Computed values

We ran rev-vdW-DF2 on the reaction MoO2I2* → MoOI2* + O* on Mo(321) (remark: this method puts whole depositions too far uphill; a bond is so stretched that an adsorbate may be little more than its pieces) and found that its reaction energy (each species adsorbed separately) is -0.68 eV. We ran rev-vdW-DF2//r²SCAN+rVV10 on the reaction O-H* + MoO2Cl2 → O-MoO2Cl* + HCl at a full inhibitor layer of aniline (bound by aniline + OH* → C6H6N* + H2O; 2.3 per nm²) on hydroxylated m-ZrO2(-111) with 4.5 bridging OH/nm² (surface cell area 1.33 nm²) (remark: not checked against measurements; the separated products may be too high) and found that its reaction energy (from the separated reactants to the separated products) is -0.14 eV. We ran rev-vdW-DF2 on the Cl-elimination step SiCl2N(C(CH3)(NCH3))(CH3)(ad) → SiClN(C(CH3)(NCH3))(CH3)(ad) + Cl(ad) on the Ru/Si termination of CsCl-structure RuSi(110) (remark: not checked against measurements) and found that its reaction energy (each species adsorbed separately) is 0.26 eV. We ran ωB97M-V//r²SCAN+rVV10 with a CCSD(T) cluster correction on the reaction O-Mo(NMe2)3* + H2O → O-Mo(NMe2)2(OH)* + HNMe2 (co-reactant's ligand exchange; following O-H* + Mo(NMe2)4 → O-Mo(NMe2)3* + HNMe2; the grafted Mo is bonded to one O of the surface) on hydroxylated α-cristobalite SiO2(101) with 4.9 single silanols per nm² (1.63 nm² supercell) (remark: not checked against measurements; a structure isn't fully relaxed) and found that its reaction energy (from the separated reactants to the adsorbed products, before desorption) is -0.77 eV and its desorption energy of the gaseous product is 1.04 eV. When SiI3(ads) → SiI2(ads) + I(ads) on C54-TiSi2(131) (Si/Ti termination, a < b < c) is calculated with rev-vdW-DF2 (remark: not checked against measurements), the reaction energy (each species adsorbed separately) is -0.37 eV. We ran RPBE//rev-vdW-DF2 on the reaction CH2C(CH)CH2* → CH2C(C)CH2* + H* on Mo/N-terminated β-Mo2N(001) (remark: not checked against measurements; the program warned about an electronic state) and found that its reaction energy (each species adsorbed separately) is -0.14 eV. We ran rev-vdW-DF2 on the elementary step CH3* + * → CH2* + H* on RuAl(100) with Al termination (remark: not checked against measurements) and found that its reaction energy (each species adsorbed separately) is 0.78 eV. When the dissociation of adsorbed SiCl4 into adsorbed SiCl3 and Cl on Cu(111) is calculated with r²SCAN+rVV10//rev-vdW-DF2 (remark: not checked against measurements), the reaction energy (each species adsorbed separately) is -1.01 eV. We ran RPBE//r²SCAN+rVV10 on the ligand transfer F* + TiCl4 → Cl* + TiFCl3, which hands Cl to a top Hf atom (originally bonded to 5 F and 3 O; already with 1 Cl in place of as many F) on fluorinated (-111)-oriented slab of monoclinic HfO2 with 18.3 × 10¹⁴ fluorine atoms per cm² (1.31 nm² supercell) (remark: not checked against measurements; the ligand ends on another atom; the starting surface has a lower form; the surface is metastable, as it has a lower form) and found that its reaction energy (from the separated reactants to the separated products) is 0.21 eV and its desorption energy of the gaseous product is -1.52 eV. We ran optB88-vdW//rev-vdW-DF2 on cyclo[C(CH2CH3)(SiI)CHCHCHCH]* + * → cyclo[C(CH2CH3)(Si)CHCHCHCH]* + I* on NiSi(111) (Ni/Si-terminated) (remark: not checked against measurements) and found that its reaction energy (each species adsorbed separately) is -0.62 eV. We ran rev-vdW-DF2 on the reaction SiCl3CH3* → SiCl2CH3* + Cl* on Si-terminated PtSi(011) (axes b < a < c) (remark: not checked against measurements) and found that its reaction energy (each species adsorbed separately) is -1.38 eV. When the reaction H* + H* → H2(g) (recombinative desorption) at the two atoms of one dimer (Ga-H and As-H) on otherwise clean GaAs(001)-c(4×4)α (the dimer is the middle one of its block, 1.28 nm² cell) is calculated with HSE06-D3(BJ)//r²SCAN+rVV10 (remark: not checked against measurements; the surface rearranged as it relaxed), the reaction energy (to the separated products) is 0.12 eV, the reaction energy (to the adsorbed products, before desorption) is 0.03 eV and the desorption energy of the gaseous product is 0.09 eV. We ran r²SCAN+rVV10//rev-vdW-DF2 on *Ta(NH2)F → *Ta(HF)(NH) on ε-TaN(10-11) (N-terminated) (remark: this method puts whole depositions too far uphill) and found that its reaction energy (each species adsorbed separately) is 2.25 eV. When the reaction Zn-O + H2O → Zn-OH + H-O of one molecule with one Zn-O bond in amorphous InGaZnO4 (at one 1.99 Å bond picked for a low product, with the attacked Zn bonded to 4 O, and the leaving O to 1 Ga, 1 Zn and 1 In at angles of 100° and 116° to the bond) is calculated with PBE0-D3(BJ) on r²SCAN+rVV10 geometries (remark: the same calculation in r2SCAN+rVV10 missed its lab check on reaction energies; a learned potential made the glass; other bonds change too; the search is unsure in glasses with a metal; the molecule falls apart with no barrier; includes a lasting rearrangement of the glass), the reaction energy (from the free gas and the empty glass, negative if favourable) is -0.54 eV. When the reaction Ru(EtCp)2 → C14H17Ru* + H* (by C-H scission; Ru(EtCp)2 = bis(ethylcyclopentadienyl)ruthenium) at a full inhibitor layer of acetic acid (bound by AcOH → C2H3O2* + ½ H2; 6.8 per nm²) on bare (0001) face of cobalt (surface cell area 1.47 nm²) is calculated with rev-vdW-DF2//r²SCAN+rVV10 (remark: not checked against measurements; the inhibitors move aside, over an unknown barrier), the reaction energy (from the separated reactants to the adsorbed products) is 1.27 eV. We ran r²SCAN+rVV10//rev-vdW-DF2 on the reaction CHNH* → CH* + NH* on Pt(111) (remark: not checked against measurements) and found that its reaction energy (each species adsorbed separately) is -0.55 eV. When the reaction Si-H* + GeH4 → Si-GeH3* + H2 on H-terminated Si0.5Ge0.5(100)-(2×1) (one H per dimer atom) (surface cell area 1.22 nm²) is calculated with ωB97M-V//r²SCAN+rVV10 (remark: not checked against measurements; one random arrangement of the alloy; other bonds change too), the reaction energy (from the separated reactants to the adsorbed products) is -0.30 eV, the reaction energy (from the separated reactants to the separated products) is -0.25 eV and the desorption energy of the gaseous product is 0.04 eV. We ran RPBE//rev-vdW-DF2 on CH3NC(CH3)NC* dissociation into CH3CNCH3* and CN* on the Al/Ni-terminated NiAl(110) surface (remark: not checked against measurements) and found that its reaction energy (each species adsorbed separately) is 0.54 eV. We ran rev-vdW-DF2 on the reaction PF2* → PF* + F* on Si-terminated hexagonal MoSi2(10-11) (remark: not checked against measurements; the surface itself rearranges) and found that its reaction energy (each species adsorbed separately) is -0.39 eV. We ran optB88-vdW//rev-vdW-DF2 on the dissociation of adsorbed CHCHO into adsorbed C2H2 and O on Ir(211) (remark: not checked against measurements) and found that its reaction energy (each species adsorbed separately) is -0.54 eV. When the reaction N-H* + ZrCp(NMe2)3 → N-Zr(C5H5)(NMe2)2* + HNMe2 (ZrCp(NMe2)3 = (cyclopentadienyl)tris(dimethylamido)zirconium) on amorphous Si3N4 with 4.3 NH2 and 4.3 NH per nm² (1.16 nm² cell) is calculated with r²SCAN+rVV10 (remark: not checked against measurements; its edge-sharing tetrahedra may be unusually reactive; one patch of a glass that a learned potential made; the slab has a lower form), the reaction energy (from the separated reactants to the adsorbed products) is -1.10 eV, the reaction energy (from the separated reactants to the separated products) is -0.82 eV and the desorption energy of the gaseous product is 0.28 eV. We ran RPBE//rev-vdW-DF2 on the reaction CH3CH2CH2CH3* → CH3CH2CH2CH2* + H* on Si-terminated ZrSi2(021) (axes c < a < b) (remark: not checked against measurements) and found that its reaction energy (each species adsorbed separately) is -0.29 eV. We ran ωB97M-V//r²SCAN+rVV10 on the reaction O-H* + BCl3 → O-BCl2* + HCl on amorphous Si2N2O with 1.7 NH2, 3.4 OH and 3.4 NH per nm² (1.18 nm² cell) (remark: not checked against measurements; its edge-sharing tetrahedra may be unusually reactive; one patch of a glass that a learned potential made; the slab has a lower form) and found that its reaction energy (from the separated reactants to the separated products) is -0.88 eV. We ran RPBE//rev-vdW-DF2 on the reaction Al(CH3)2(Cp)* → Al(CH3)(Cp)* + CH3* on Al/Co-terminated CoAl(110) (remark: this method puts whole depositions too far uphill) and found that its reaction energy (each species adsorbed separately) is -1.49 eV.